Q: What does r²SCAN+rVV10 give for GdCoAl5 (P4/mmm, No. 123)?
A: The V/N is 17.1 Å3/atom.